Calculations on Zn2SeTe (R3m) (+1% uniaxial strain along [0001]) with DFT-PBEsol yield an E_strain of 0.624 meV/atom and a stress along the uniaxial loading direction (positive for tension) of 0.874 GPa.